{"formula": "cubic hafnium oxide", "sg": "Fm-3m, no. 225", "xc": "vdW-DF-C09", "total energy with respect to the Pca21 structure [meV per atom]": 52.68}
{"formula": "zirconium diselenide (ZrSe2)", "sg": "P42/nmc, no. 137", "xc": "rVV10", "remark": "doubtful: it includes the strain energy of another functional's geometry", "total energy with respect to the Pca21 structure [meV per atom]": 126.5}